With r²SCAN on r²SCAN+rVV10 geometries, we obtain for a Hf atom (bonded to 3 N and 5 C, and to O of the surface) of intact adsorbed HfCp(NMe2)3 on bare a-InGaZnO₄ surface (adsorbate coverage of 0.86 per nm²) (remark: one small patch, and a learned potential made the glass) a net Bader charge of the hafnium atom in the ground state of 2.36 e, a q_Bader(Hf) with the core hole (hole charge included) of 2.31 e and a gain in QTAIM electron population of the adsorbate due to the core hole (exaggerates the charge transfer) of 0.25.
Calculations on the aqueous cleavage of the Si-As bond of Si(OH)3-AsH2 (a cluster model of arsenic-doped silicon) by OH⁻ (3 further explicit waters, etchant at 1 mol/L, associative path) with ωB97M-V/C-PCM//B3LYP-D4 (remark: this method missed its lab check; the change with temperature is unreliable) yield a log10(k_Eyring/s⁻¹) per bond at 80 °C with 1 mol/L etchant of 4.2.
Calculations on an O atom (bonded to 1 Ga and 3 Zn at 1.92 to 2.24 Å) in a-In–Ga–Zn–O with cation ratio In:Ga:Zn = 1:1:4 (non-defective cell, melt-quench realization 1) with HSE06 on r²SCAN geometries (remark: such values missed their lab check; a learned potential made the glass) yield a C_Q(¹⁷O) of 1.72 MHz.
With LDA, we obtain for polar orthorhombic ZrO₂ (space group 29) with cation-site Ba at 6.25% and compensating O vacancies on 3.12% of the O sublattice ((001) film, +2% epitaxial strain, one Zr₃₀Ba₂O₆₂ SQS supercell) (remark: not checked against measurements) an average clamped static dielectric constant of 28.2, a static dielectric constant normal to the film at fixed strain of 30.3, a mean optical dielectric constant of 5.41, a static relative permittivity εr along the long axis a at constant strain of 24.8, a constant-strain static dielectric constant, b-axis component of 29.3 and a static relative permittivity εr along the polar c-axis at constant strain of 30.3.
Calculations on the splitting of CH₂OH* into CH₂* and OH* on the tetragonal WSi₂(112) surface with silicon as the outermost layer with optB88-vdW//rev-vdW-DF2 (remark: the same calculation in rev-vdW-DF2 missed its lab check) yield an activation barrier relative to the adsorbed reactant of 0.88 eV.
Calculations on the band of the C-H stretch of CH3 bonded to N (the 3rd highest in wavenumber of 3 such; one mode per cell) at the reacting site after the step N-H* + Hf(NMe2)4 → N-Hf(NMe2)3* + HNMe2 on AlN(101̄0) fully covered with Al–NH₂ and N–H groups (one adsorbate per top-layer Al or N) (simulation cell of 0.9 nm²) with r²SCAN+rVV10 (remark: noisy force constants; the product may have lower forms) yield an interatomic force constant along the bond axis, from the Cartesian Hessian of 25.7 eV/Å².
With RPBE//r²SCAN+rVV10, we obtain for the etch step (*Ge)2(*SiH)GeH + HF(g) → (*Ge)(*SiH)GeHF + *GeH (HF breaking the Ge-Ge back bond) on Si₀.₅Ge₀.₅(100)-(2×1) with one H per dimer atom (cell area 1.22 nm²) (remark: r2SCAN+rVV10 missed its lab check on barriers; one random arrangement of the alloy) a barrier height measured from the adsorbed state of 1.63 eV, a transition-state energy vs. reactants at infinite separation of 1.68 eV, a backward reaction barrier of 1.08 eV and an overall activation energy, taken as the largest climb from any state to a later one of 1.68 eV.
Calculations on gaseous AlH2Br⁺ (doublet, cation of: bromodihydridoaluminium) with ωB97X-D3(BJ) yield a highest H Hirshfeld spin population of 0.30 and a Hirshfeld atomic spin population of bromine of 0.54.
Calculations on the aqueous cleavage of the Si-H bond of Si(SiH3)3-H (a cluster model of silicon) by HF with acetic acid (1 M pre-complexed etchant, +3 explicit H2O, direct reaction, no adduct formed) with ωB97M-V/SMD//B3LYP-D4 (remark: this method missed its lab check) yield a G_rel of the reactant complex (RC) at 25 °C, with the infinitely separated reactants set to zero of 24.2 kJ mol⁻¹, a free energy barrier measured from the isolated reactants at 25 °C for forming Si–F and breaking Si–H with 5 H transfers of 89.2 kJ mol⁻¹ and a G_rel of the product complex (25 °C, reference: infinitely separated reactants) of -23.5 kJ mol⁻¹.
Calculations on Si (Fd-3m) with Ge on 3.12% of the Si sites (1.5×10²¹ cm⁻³) (periodic array of neutral dopants, at the undoped r2SCAN lattice, no spin-orbit coupling) with LAK on r²SCAN geometries (remark: the same calculation in HSE06 missed its lab check) yield a calculated Eg(doped) − Eg(undoped), taken between host-like band edges of -0.012 eV.
With r²SCAN+rVV10, we obtain for a (100)-oriented freestanding β-Ga₂O₃ (C2/m) film 6 cation layers thick (2×1 slab with H₂O adsorbed on both sides, 2 per 35 Å² on each, indexed to a 12.2 × 3.0 × 5.8 Å cell) (remark: not checked against measurements) an energy relative to the bulk β (C2/m) phase and free H2O at 0 K of 25.3 meV per cation.
Calculations on the aqueous conversion of [WO2(C2H5O2)(OH)(H2O)] (distorted octahedral, singlet, ligand bound by 1 alcohol O and 1 alcohol OH, protonated at coordinated alcohol O) to [WO2(C2H5O2)(OH)] (trigonal bipyramidal, singlet, ligand bound by 1 alcohol O and 1 alcohol OH, protonated at coordinated alcohol O) (balanced by liquid water; ligand, in any protonation state: ethylene glycol) with r²SCAN-D4/SMD//B3LYP-D4 with no outer waters (remark: not checked against measurements) yield a ΔG° at 25 °C of 11.1 kJ mol⁻¹.
Calculations on the gas-phase reaction TiMe4 + NH3 → TiMe3(NH2) + CH4 with PBE0-D3(BJ) (remark: not checked against measurements) yield a reaction enthalpy change, ΔH_rxn (298 K) of -108.2 kJ mol⁻¹ and a reaction entropy ΔSr (298 K, 1 bar) of 21 J/(mol K).
Calculations on a surface O atom (bonded to H and Si, and to Hf of the adsorbate; level with the adsorbate-free surface's top heavy atom) beside the adsorbed product of the step O-H* + Hf(OMe)4 → O-Hf(OMe)3* + MeOH on α-cristobalite SiO2(101) with 4.9 single silanols per nm² (coverage 0.61 per nm²) with HSE06 ΔSCF on r²SCAN+rVV10 geometries (remark: its lab check passed, but had no case like this; the product may have lower forms) yield a binding energy Eb of the oxygen 1s level with respect to the vacuum level of the surface without adsorbates (calibrated to one measured line) of 539.52 eV and an O 1s chemical shift referenced to the substrate's own O 1s line of 1.57 eV.
Calculations on a shorted capacitor of polar (Pca21) HfO2 (001) between TaN(001) electrodes (8 cation planes thick, rock-salt TaN strained to fit the film, abrupt single-domain model, polarization counted from cubic fluorite) with TASK on r²SCAN+rVV10 geometries (remark: not checked against measurements; the electrode is strained by up to 6.4%; an electrode reconstructed) yield an electric field in the film perpendicular to the interfaces (positive in the polarisation direction) of -4.7 MV/cm.
Calculations on AlMe2Cl adsorbed on Si(100)-(2×1), with one NH2 and one H on each dimer, and every NH2 on the same side of the row (adsorbed as the whole molecule, 0.85 per square nanometre) with rev-vdW-DF2//r²SCAN+rVV10 (remark: not checked against measurements; counts from the monomer, though the vapour can be largely dimers) yield an adsorption energy, defined as E(adsorbate/surface) − E(surface) − E(free adsorbate) of -1.51 eV.